Calculated properties

Formula & System & Theory & Remark & Result \\
\hline
α-cristobalite SiO2(101) with 4.9 single silanols per nm² & reaction O-BF2* + H2O → O-BF(OH)* + HF (co-reactant's ligand exchange; following O-H* + BF3 → O-BF2* + HF; the grafted B is bonded to one O of the surface), 1.63 nm² cell & transition-state theory on HSE06-D3(BJ)//r²SCAN+rVV10 & r2SCAN+rVV10 missed its lab check on barriers; the products lie above the transition state & log10 of the rate of crossing the barrier in s⁻¹ (from the gas at 1 Torr, per free site, 100 °C) 1.9; log10 of the rate of crossing the barrier in s⁻¹ (from the gas at 1 Torr, per free site, 200 °C) 1.5; log10 of the rate of crossing the barrier in s⁻¹ (from the gas at 1 Torr, per free site, 300 °C) 1.3; log10 of the rate of crossing the barrier in s⁻¹ (from the gas at 1 Torr, per free site, 400 °C) 1.2; log10 of the rate constant of crossing the barrier in s⁻¹ (from the adsorbed state, 100 °C) 2.7; log10 of the rate constant of crossing the barrier in s⁻¹ (from the adsorbed state, 200 °C) 4.8 \\
Ge(111):H (1 H per top Ge) & etch step (*Ge)SiH3 + HCl(g) → *GeH + SiH3Cl(g) (HCl breaking the last Si-Ge back bond), periodic slab with a lateral area of 1.25 nm² & transition-state theory on HSE06-D3(BJ)//r²SCAN+rVV10 with a CCSD(T) cluster correction & r2SCAN+rVV10 missed its lab check on barriers & log10 of the rate of crossing the barrier in s⁻¹ (from the gas at 1 Torr, per free site, 25 °C) -22.8; log10 of the rate of crossing the barrier in s⁻¹ (from the gas at 1 Torr, per free site, 250 °C) -12.1; log10 of the rate of crossing the barrier in s⁻¹ (from the gas at 1 Torr, per free site, 600 °C) -6.3; log10 of the rate constant of crossing the barrier in s⁻¹ (from the adsorbed state, 25 °C) -16.4; log10 of the rate constant of crossing the barrier in s⁻¹ (from the adsorbed state, 250 °C) -4.7 \\